| Compound | Symmetry | System | Theory | Remark | Result |
|---|---|---|---|---|---|
| delafossite AgGaO2 | R-3m, No. 166 | C_{O} defect | hybrid DFT (HSE06) | further charges may be stable | transition level above valence band (0/-1) 1.65 eV; transition level below conduction band (0/-1) 0.37 eV |
| wurtzite GaAs | - | As_{Ga} defect | DD-RSH-CAM | further charges may be stable | transition level above valence band (+2/+1) 0.42 eV; transition level below conduction band (+2/+1) 1.11 eV; transition level above valence band (+1/0) 0.78 eV; transition level below conduction band (+1/0) 0.75 eV |
| Li2In2SiSe6 | Cc, No. 9 | In_{Li} defect, on the 4a site, fractional coordinates 0.21, 0.3, 0.67 | hybrid DFT (HSE06) | further charges may be stable | transition level above valence band (+2/+1) 1.58 eV; transition level below conduction band (+2/+1) 0.87 eV; transition level above valence band (+1/0) 1.63 eV; transition level below conduction band (+1/0) 0.83 eV |
| AlTaO4 | C2/m | interstitial O | r²SCAN with HSE06 band edges | further charges may be stable | transition level above valence band (+2/+1) 0.17 eV; transition level below conduction band (+2/+1) 5.57 eV; transition level above valence band (+1/0) 1.80 eV; transition level below conduction band (+1/0) 3.95 eV; transition level above valence band (0/-2) 2.95 eV; transition level below conduction band (0/-2) 2.79 eV |